First-principles data

TaGe2 (P3212), Mo substituting for Ta, 1 in 9; PBEsol; substitutional energy 0.43 eV
MnPd14Ga (P4/mmm, tetragonal), neutral N interstitial defect (N_i), vs. pure elements, 32 atoms/cell; PBEsol; E_form 0.99 eV